Simulation summary

Formula & Symmetry & Case & Theory & Remark & Result \\
\hline
Y atom inserted into amorphous SiOCN containing 11% H & - & q = +2, ensemble mean over amorphous models, lowest-energy site in each & r2SCAN meta-GGA & this method missed its lab check; the glass is a bond-switching model & first-neighbour distance of the Y atom 2.29 Å \\
Mo & Im-3m & Y on Mo's site at the 1/2⟨111⟩ 71° mixed dislocation, Burgers vector 1/2⟨111⟩, line along ⟨111⟩, glide plane (110), one defect per 8.1 Å of line & DFT (PBEsol) & - & bulk value of the shortest Y bond length 2.79 Å; Löwdin charge of Y in the bulk -0.48 e \\